Simulation summary

| formula | symmetry | case | experiment | method | remark | result |
|---|---|---|---|---|---|---|
| post-perovskite CaSnO3 (110) surface | - | 6.0-Å-thick slab | bulk CaSnO3 (orthorhombic perovskite): band gap = 4.4 eV | hybrid DFT (HSE06) | - | calculated bandgap 3.32 eV |
| delta-Pd2Al3 | P-3m1, No. 164 | substitutional Ge on the Pd site, dopant: Ge, 3.57% | - | hybrid DFT (HSE06) | - | density of electronic states g(E) within roughly 0.4 eV on either side of the Fermi level 0.178 states/eV per atom |
| Al2 In1 Ni3 (101) surface | P4/mmm, No. 123 | 11.1-Å-thick slab | - | hybrid DFT (HSE06) | - | calculated bandgap 0.00 eV |
| Cs1 Rb2 S2 Se2 Ta1 | Fmm2, No. 42 | - | - | DFT (PBEsol) | - | formation energy per atom -1.19 eV atom⁻¹ |
| Ag1 Zn4 (001) surface | I4/mmm, No. 139 | 9.6-Å-thick slab | - | hybrid DFT (HSE06) | - | electron work function 4.09 eV |
| In3 Ni2 | P-3m1, No. 164 | substitutional Zr on the In site (11-fold site), 1-in-27 replacement | - | hybrid DFT (HSE06) | - | density of electronic states g(E) within roughly 0.4 eV on either side of the Fermi level 0.273 states/eV per atom |
| Ge1 La6 P2 Te3 | P-1, No. 2 | neutral missing Te atom (site 1 of 2), 36-atom supercell, referenced to the pure elements | - | SG4 | doubtful: it includes the strain energy of another functional's geometry | formation energy 3.98 eV |
| Ge1 Mg3 N8 Si4 | C2, No. 5 | neutral missing Mg atom (site 2 of 2), 32-atom supercell, referenced to the pure elements | - | MACE-MPA-0 (machine-learned potential) | - | formation energy 2.15 eV |
| As1 Au1 Te1 | - | (010) slab, ~8 Å thick, indexed on the ordered crystal's axes | - | hybrid DFT (HSE06) | - | calculated bandgap 0.00 eV |
| Co8 Rh1 Ta3 | P2/m, No. 10 | - | - | r2SCAN+SOC | - | density of electronic states g(E) within roughly 0.4 eV on either side of the Fermi level 0.801 states/eV per atom |
| ordered Sr0.5Ca0.5Si2 (11-20) surface | P-3m1, No. 164 | 5.9-Å-thick slab | - | DFT (r2SCAN) | - | average nearest-neighbor distance ⟨d_NN⟩ 2.682 Å; height difference between the highest and lowest nuclei in the film 4.659 Å; shortest nearest-neighbor distance 2.347 Å |
| As2 N1 Ni2 Sr2 (010) surface | C2/m, No. 12 | 9.9-Å-thick slab | - | hybrid DFT (HSE06) | doubtful: it includes the strain energy of another functional's geometry | surface energy σ 0.91 J/m2 |
| Ca2 O8 Ru3 (110) surface | C2/m, No. 12 | 14.9-Å-thick slab | - | DFT (r2SCAN) | - | surface energy σ 1.10 J/m2 |
| Ga1 Rh1 Se3 | P2_1/m, No. 11 | 2D sheet, 1-layer | - | TASK | - | calculated bandgap 1.22 eV |
| Cl4 F2 Os1 Rb2 | C2/m, No. 12 | neutral Rb interstitial, supercell of 36 atoms | - | hybrid DFT (HSE06) | - | calculated energy gap between occupied and unoccupied states 0.032 eV; M_tot per cell 7 μ_B; maximum local spin moment 1.171 μ_B |
| C3 Ta2 Ti1 | P-3m1, No. 164 | substitutional Cl on the C site (site 4 of 4), 1-in-24 replacement | - | DFT (r2SCAN) | - | energy of substitution 3.09 eV |